Simulation summary

| Crystal | Space group | Functional | Remark | Mixing energy relative to CaF2 and CaCl2 in the Fm-3m structure [meV atom⁻¹] |
|---|---|---|---|---|
| Ca4Cl5F3 | P-43m | PET-MAD-S 1.6 (machine-learned potential) | doubtful: the cell and its end members may not have kept one structure | 184.6 |